Computed values

crystal, symmetry, functional, result
ZrC2N4, Aea2, r2SCAN+rVV10, magnetization M 0.0 μB/atom
BiGaO3, Pnma, "r2SCAN, harmonic", "frequency of the lowest-lying optic mode at the Brillouin-zone centre (r²SCAN, imaginary taken as negative) -53 cm-1; largest vibrational wavenumber at the Brillouin-zone centre (r2SCAN, LO shift omitted) 654 cm-1; DFT (r2SCAN) frequency of the lowest-lying period-doubling lattice mode (imaginary taken as negative) -58 cm-1; frequency of the most unstable phonon mode from r2SCAN (negative, or 0 if all modes are stable) -58 cm-1; upper limit of the r2SCAN phonon spectrum 654 cm-1"